| Compound | Symmetry | System | measured | Theory | Remark | Highest zone-center phonon frequency [cm-1] |
|---|---|---|---|---|---|---|
| PbMgSe2 | R3m | - | - | rVV10 | without LO-TO splitting | 266 |
| Al6 Nb1 Ti4 W1 | C2/m | - | - | GGA-PBEsol | without LO-TO splitting | 346 |
| Ge2 Hf1 La1 Pt2 | P-3m1 | - | - | GGA-PBEsol | without LO-TO splitting | 218 |
| Au1 Hg1 Pd2 Sc2 | Amm2 | - | - | GGA-PBEsol | without LO-TO splitting | 246 |
| Ga1 Mn3 N1 | Pm-3m | - | - | r²SCAN | without LO-TO splitting | 621 |
| Li2CdSiSe3Te | Cm | - | - | GGA-PBEsol | without LO-TO splitting | 426 |
| Ga1 Ru1 Sr2 | R3m | external pressure of 1.5 GPa | - | GGA-PBEsol | without LO-TO splitting | 259 |
| Ge1 Ni1 Pd1 | P4/nmm | - | - | rev-vdW-DF2 | without LO-TO splitting | 283 |
| As1 Au2 | Fm-3m | - | - | r²SCAN | without LO-TO splitting | 96 |
| L12 TiPt$_{3}$ | - | - | - | EAM (force field) | without LO-TO splitting | 240 |
| ordered In$_{0.8}$Ga$_{0.2}$P$_{0.6}$Sb$_{0.4}$ | R3m | - | - | r²SCAN | without LO-TO splitting | 321 |
| Cd2SnPbGe2P2As2 | P1 | -0.8% biaxial strain in the (100) plane | - | MACE-MPA-0 (machine-learned potential) | without LO-TO splitting | 284 |
| La2AsTe | R-3m | +0.5% biaxial strain in the (11-20) plane | - | r²SCAN | without LO-TO splitting | 169 |
| Cu1 La2 Li1 O2 S2 | P-4m2 | - | - | r²SCAN | without LO-TO splitting | 486 |
| Ca1 Cl4 Sn1 | C2/m | - | - | LDA | without LO-TO splitting | 259 |
| Pd2B | Pnnm | +2% uniaxial strain along [001], other dimensions held | - | HSE06 | without LO-TO splitting | 557 |
| C4 Hf1 Mo1 Si2 | P3m1 | +1% (0001) biaxial strain | - | r²SCAN | without LO-TO splitting | 886 |
| ordered SnS$_{0.4}$Te$_{0.6}$ | Cm | (001)-plane biaxial strain: +2%, cell clamped out of plane | - | SevenNet-0 (machine-learned potential) | doubtful: it relaxed to a cell whose proportions differ from the given one's by over 8%; without LO-TO splitting | 168 |
| rocksalt CdSe | - | (001)-plane biaxial strain: +2%, cell clamped out of plane | unstrained CdSe (P63mc): zone-centre TO phonon 5.13 THz | PET-OMat-S (machine-learned potential) | without LO-TO splitting | 82 |
| Ga1 Mn1 Ru2 | Fm-3m | using the Co$_{2}$MnGa cell parameters | - | GGA-PBEsol | without LO-TO splitting | 321 |
| Ni1 Ru2 W1 | P4/mmm | - | - | HSE06 | without LO-TO splitting | 256 |
| C1 Hf2 In1 Zr1 | P4/mmm | - | - | HSE06 | without LO-TO splitting | 580 |
| Ca2 Cl1 Cu1 O2 | R-3m | - | - | r²SCAN | without LO-TO splitting | 650 |
| Ca1 Cu1 In2 | Cmcm | external pressure of 0.5 GPa | - | PET-OMat-S (machine-learned potential) | without LO-TO splitting | 175 |